At the r2SCAN+rVV10 level, Ba3Mg2Cu2Sb4 [P-3m1] (at 300 K) shows a frequency below which heat is carried in 100 nm grains (50%) of 59 cm-1 and a frequency below which heat is carried in 100 nm grains (90%) of 107 cm-1.
At the r2SCAN+U level, MoCrF6 [R-3] (at T = 600 K) shows a median free path (heat carriers) of 15 nm, a median speed (heat carriers) of 3.5 km/s and a median lifetime (heat carriers) of 4.2 ps.
At the r2SCAN+U level, CrGeWO6 [P42nm] (remark: without LO-TO splitting) shows a highest zone-center phonon frequency of 841 cm-1.
According to r2SCAN+U, Ba3CoRu2O9 [Cmcm] (at 600 K) has a frequency below which heat is carried (50%) of 57 cm-1 and a frequency below which heat is carried (90%) of 250 cm-1.
According to r²SCAN, AlO(OH) [Pmn21] (at 600 K) has a cubic forces at classical thermal displacements percent of harmonic of 18, a four phonon percent of heat carrying phonons scattering of 11 and a tunnelling percent of conductivity of 5.
According to r²SCAN, RuAg6F12 [R-3] (remark: may be too low, without LO-TO splitting) has a highest phonon frequency of 581 cm-1.
According to r2SCAN+rVV10, AlAuSe2 [P42/m] (at T = 600 K) has a frequency below which heat is carried (50%) of 31 cm-1 and a frequency below which heat is carried (90%) of 146 cm-1.
According to r²SCAN, Sr3YB3O9 [R-3] has an energy above hull of 7 meV/atom, a cohesive energy of 6.53 eV/atom and a density of 4.23 g/cm³.
According to r2SCAN+U, CrBiSbO6 [P42nm] (at T = 300 K) has a median free path (heat carriers) of 55 nm, a median speed (heat carriers) of 2.9 km/s and a median lifetime (heat carriers) of 16 ps.
At the HSE06 with spin–orbit coupling level, n-type carriers in InZnAgTe3 [Cm] shows a Seebeck coefficient at 900 K (doping 1e+18 per cm³) of -371 μV/K, a Seebeck coefficient at 900 K (doping 1e+19 per cm³) of -202 μV/K and a Seebeck coefficient at 900 K (doping 1e+20 per cm³) of -129 μV/K.
According to r2SCAN+U, BiCr3B4O12 [R32] has a formation energy of -2.4 eV/atom.
At the r2SCAN with spin–orbit coupling level, n-type carriers in MgSb2Se4 [C2/m] (remark: The undoped crystal's own electrons and holes change the coefficient by 10 μV/K or more up to 10¹⁸ per cm³ at 900 K, and the second set's often at heavier doping and lower temperature too. Those values hang on the gap, and on giving electrons and holes the same relaxation time. r2SCAN usually makes a gap too narrow. HSE06 gives these bands a gap of 1.21 eV) shows a highest power factor over relaxation time (with a coefficient of at least 100 microvolt per K, 300 K) of 2.9 ×10¹⁰ W/(m K² s) and a highest power factor over relaxation time (with a coefficient of at least 100 microvolt per K, 600 K) of 12 ×10¹⁰ W/(m K² s).
According to r²SCAN, InNi3N [Pm-3m] has a plasma energy of 3.0 eV, a root mean square Fermi speed of 0.37 ×10⁶ m/s, a states of both spins at Fermi level of 0.29 per eV per atom, an electron phonon coupling lambda of 0.25, a transport electron phonon coupling of 0.22 and a phonon energy below which half of the transport coupling lies of 15 meV.
According to r²SCAN, Zr2Al4C5 [R-3m] (at 600 K) has a median speed (heat carriers along the best direction) of 2.8 km/s and a median lifetime (heat carriers along the best direction) of 3.3 ps.
According to HSE06 with spin–orbit coupling, n-type carriers in MgK2B4N4H20 [I41/a] has a Seebeck coefficient at 300 K (doping 1e+18 per cm³) of -500 μV/K, a Seebeck coefficient at 300 K (doping 1e+19 per cm³) of -304 μV/K, a Seebeck coefficient at 300 K (doping 1e+20 per cm³) of -128 μV/K and a Seebeck coefficient at 300 K (doping 1e+21 per cm³) of -27 μV/K.
According to r²SCAN, C40 CrSi2 [P6222] has a powder d of 0.00 pm/V and a largest d with pump and harmonic polarised alike of 0.00 pm/V.
According to r2SCAN+U and HSE06, TiNi4GeO8 [F-43m] has a largest longitudinal e of 0.03 C/m², a largest longitudinal d of 0.2 pC/N, a largest shear d of 0.3 pC/N, a size of hydrostatic d of 0.0 pC/N, a largest longitudinal g of 1.9 mV m/N and a largest thickness coupling k2 of 0.0 %.
At the r2SCAN+U level, VO2 [Pbca] (remark: without LO-TO splitting) shows a highest zone-center phonon frequency of 843 cm-1. As measured, VO2 (low-temperature phase, P21/c) has a highest zone-centre phonon of 710 cm⁻¹ (infrared-active, E perpendicular to a_m, infrared spectroscopy).
According to r²SCAN, SnCaS3 [R-3] has a highest phonon frequency of 347 cm-1, a highest longitudinal phonon frequency at gamma of 347 cm-1, a mean phonon frequency of 198 cm-1, a Debye temperature of the mean phonon frequency of 381 K, a widest phonon gap of 0 cm-1 and a zero point energy of 36.9 meV/atom.
At the r2SCAN with spin–orbit coupling level, BaAuTeF [P4/nmm] (remark: The undoped crystal's own electrons and holes change the coefficient by 10 μV/K or more up to 10¹⁸ per cm³ at 900 K, and the second set's often at heavier doping and lower temperature too. Those values hang on the gap, and on giving electrons and holes the same relaxation time. r2SCAN usually makes a gap too narrow. HSE06 gives these bands a gap of 1.33 eV) shows a undoped conductivity over relaxation time (600 K) of 0.0016 ×10¹⁸ per Ω m s and a undoped conductivity over relaxation time (900 K) of 0.043 ×10¹⁸ per Ω m s.
According to r2SCAN+U, FeRb3O3 [C2/m] (at T = 300 K) has a cubic forces at classical thermal displacements percent of harmonic of 22, a four phonon percent of heat carrying phonons scattering of 16 and a tunnelling percent of conductivity of 28.
According to r2SCAN+rVV10, RuCu2O5 [P4mm] (remark: without LO-TO splitting) has a highest zone-center phonon frequency of 1003 cm-1.
According to r²SCAN, ZnCa4O5 [I4] has a strongest Raman line of 399 cm-1, a strongest Raman line percent of area of 32, a strongest Raman line efficiency of 33 ×10⁻⁹ per cm per sr, a total Raman efficiency of 100 ×10⁻⁹ per cm per sr and a mean electronic permittivity of 3.77.
According to r²SCAN, ZnSO4 [F-43m] has a largest electrons' part of the Pockels coefficient of 0.06 pm/V and a refractive index of 1.412. In the lab, ZnSO4 (Pnma) shows a refractive index of 1.658 (298 K).